First-principles data

rev-vdW-DF2 predicts that CH3CNHCH3/Ir(111) has a closest C(ads)–Ir(surf) contact of 2.09 Å, a closest N(ads)–Ir(surf) contact of 2.13 Å, a length of the C–C bond in the adsorbed state of 1.51 Å and a max. C-N bond length (adsorbate) of 1.49 Å.